First-principles data

1. bond-breaking step CH3CH2I* → CH2CH2I* + hydrogen adatom on rhodium (111) with a preadsorbed CO density of 9.9 nm⁻², surface cell area 1.01 nm²: harmonic transition-state theory on rev-vdW-DF2 (remark: this method missed its lab check on clean surfaces' barriers) log10 of the forward rate constant in s⁻¹ at 200 °C -0.8, log10 of the forward rate constant in s⁻¹ at 300 °C 1.4, log10 of the forward rate constant in s⁻¹ at 400 °C 2.9, base-10 logarithm of the per-site reverse rate constant in s⁻¹ at 300 °C and unit coverages 9.3, log10 of the reactive sticking coefficient at 300 °C, neglecting site blocking by the layer -8.3
2. the gas-phase dissociative ionization e⁻ + PtCl2(cod) → PtCl2 + cod⁺ + 2 e⁻, cod: 1,5-cyclooctadiene: ωB97M-V//ωB97X-D3(BJ) (remark: not checked against measurements) thermochemical threshold Eth(0 K) 11.87 eV
3. α-cristobalite SiO2(101) surface with a coverage of 4.9 Cl/nm², etch step (*O)3SiCl + HF(g) + HF(g) → (*O)2SiClF + *OH + HF(g) (HF breaking the Si-O back bond, with a second HF as the proton's relay), 1.63 nm² surface cell: rev-vdW-DF2//r²SCAN+rVV10 (remark: not checked against measurements) total adsorption energy of the two co-adsorbed reactants (negative for exothermic adsorption) -0.56 eV, ΔE (separated reactants → separated products) 0.62 eV, energy of reaction for the most favourable site examined, with reactants and products at infinite separation -0.29 eV, reaction energy from separated reactants to adsorbed products 0.47 eV
4. amorphous 2:1:1 indium-gallium-zinc oxide, O atom (bonded to 2 In and 2 Ga; to 1 In and 2 Ga without the defect; 2.59 Å from the defect) at an O vacancy with one H 2.3 Å away (charge -1; as H on metal; the missing O was bonded to 1 In and 2 Ga; the metals nearest to the vacant site are Ga at 1.7 Å, In at 1.7 Å, Ga at 2.2 Å, Zn at 3.2 Å and In at 3.2 Å): DFT-r2SCAN (remark: such values missed their lab check; a learned potential made the glass; it may ionize in a larger cell; metals trap two of the electrons, and in HSE06 such forms are almost never as stable as charge +1; the sign means little, as η is near 1) ¹⁷O QCC (C_Q) 2.87 MHz, EFG tensor asymmetry 0.96
5. bilayer of CdI2-type ZnBr2 on SnSe2 with parallel layers in AbC/BcA stacking, sites labeled bottom to top, uppercase for anions and lowercase for cations, strained to the same lattice parameter: optB86b-vdW (remark: not checked against measurements; sensitive to the choice of valence shells) bilayer energy minus that of the AbC AbC stacking sequence 8.40 meV per unit cell, d_int (distance between the layers' facing atomic planes) 3.232 angstrom
6. F replacing Cu at the Σ5 [001](310) symmetrical tilt boundary of fcc Cu, 0.20 nm² of boundary per F atom, tensile test along the boundary normal at T = 0 K, in-plane lattice constants held fixed, 40-site bicrystal, shortest in-plane dimension 3.6 Å, boundary separation 12 Å: DFT-r2SCAN (remark: not checked against measurements; usually a few % past an instability) theoretical tensile strength from the maximum of the normal stress–strain curve 12.9 GPa
7. Sb on a Si site at the Si-terminated NiSi2(111)/N-terminated TiN(111) coincidence interface, substitutional at the Si site under greatest compression, 0.88 nm² per solute, 7:12 supercell matching, rotation 10.9°, in-plane strain in TiN of -2.8% and -2.8%: DFT-r2SCAN (remark: not checked against measurements; an idealized interface, with no sites tried inside the TiN) E_seg vs. substitutional solute in bulk NiSi2 (E_seg < 0: segregation favored) 1.88 eV
8. amorphous In-Zn oxide (In:Zn = 5:1), O atom (bonded to 2 In and 1 Zn; 3.80 Å from the defect) at interstitial H (charge -1; as a hydroxyl; nearest metals Zn at 2.3 Å, Zn at 2.6 Å, In at 2.7 Å, In at 2.7 Å and In at 3.0 Å): DFT-r2SCAN (remark: not checked against measurements; a learned potential made the glass; it may ionize in a larger cell; metals trap two of the electrons, and in HSE06 such forms are almost never as stable as charge +1; includes a lasting rearrangement of the glass; without the cell's charged background, about 0.2 eV higher per unit of positive charge; with the core hole its sign may differ) initial-state O 1s core-level binding energy shift relative to the O average in the defect-free film 0.20 eV, initial-state oxygen 1s core-electron binding energy minus that of the same atom without the defect 0.02 eV
9. gaseous SnMe3Br, name: bromotrimethyltin: G0W0@ωB97X-D3(BJ)//ωB97X-D3(BJ) ionisation energy of occupied level 1, counted from the highest, degenerate levels grouped 9.9 eV
10. W(110) (clean surface), S atom (bonded to 4 W of the surface) of reacted COS (split into CO (on W) and S (on W)), coverage = 0.88/nm2: PBEsol ΔSCF on r²SCAN+rVV10 geometries (remark: its lab check passed, but had no case like this; other products may be lower) BE(S 2p3/2) relative to the Fermi edge with single-line experimental calibration 162.05 eV
11. vacancy on the Si site near the interface of HfO2/SiO2 on Si0.75Ge0.25(001) pseudomorphic to Si, d = 4.5 Å from interface 4 on the Si0.75Ge0.25 side, lower Si0.75Ge0.25 (001) face contacting SiO2, 1×Ge + 3×Si coordination: DFT-HSE06 (remark: one site in one model; one charge is only metastable; includes a wider rearrangement of the stack; not converged with the cell's size; this method missed its lab check) trap energy ET − EV for the +2/+1 transition, with respect to the Si0.75Ge0.25 valence band -0.36 eV, EC − Et (+2/+1, Si0.75Ge0.25) 1.27 eV, (+2/+1) charge transition level above the VBM of amorphous HfO2 3.13 eV, energy from the +2/+1 transition level up to the amorphous HfO2 CBM 2.42 eV, (+2/+1) charge transition level above the VBM of amorphous SiO2 3.70 eV, energy from the +2/+1 transition level up to the amorphous SiO2 CBM 3.77 eV
12. regular Si-Si bond with added H near the interface of SiO2 on relaxed Si0.25Ge0.75(001), 0.7 Å from interface 2 on the Si0.25Ge0.75 side: HISS (remark: one site in one model; not checked against measurements) Eb(H) at constant q = 0 (vs. free H atom, Eb > 0 means bound) 1.24 eV, binding energy relative to an isolated H atom (positive if bound) with the Fermi level at the valence band maximum of Si0.25Ge0.75 1.83 eV, E_bind(H) (isolated-atom reference, exothermic positive, EF at midgap of Si0.25Ge0.75) 1.27 eV